Computed values

Crystal & Symmetry & Theory & Absorption of a small sphere in water (400 to 700 nm) [μm²/μm³] & Absorption of a small sphere in water (700 to 1350 nm) [μm²/μm³] \\
\hline
Al2PdHf & Cmcm & r2SCAN & 15 & 4.4 \\
Mg7Sn & P-6m2 & r2SCAN & 6.0 & 1.6 \\
calcium dodecaboride (CaB12) & Fm-3m & r2SCAN & 9.4 & 3.5 \\
Sn2Rh2Hf & Pmmn & r2SCAN & 13 & 6.1 \\
In6Zr5 & Immm & r2SCAN & 15 & 4.7 \\
antiperovskite InCe3C & - & r2SCAN & 18 & 5.4 \\
SnNiLa & Pnma & r2SCAN & 13 & 6.0 \\
Ga3Cu2Ca & P6/mmm & r2SCAN & 17 & 3.7 \\
Rh3IrZn4 & P4/mmm & r2SCAN & 21 & 6.2 \\
Ba2In3Ga4Al & P-4m2 & r2SCAN & 12 & 4.7 \\
Mn2Fe3Ge & I41/amd & r2SCAN & 13 & 3.4 \\
Zn12RuMg6 & R-3 & r2SCAN & 11 & 2.7 \\
InCu2Sc2 & P4/mbm & r2SCAN & 20 & 5.3 \\
RhSr2Sb2 & C2/m & r2SCAN+rVV10 & 20 & 11 \\
Ba3Pd4In4 & Immm & r2SCAN & 17 & 6.6 \\
Zn4MgSc3 & I4/mmm & r2SCAN & 16 & 8.0 \\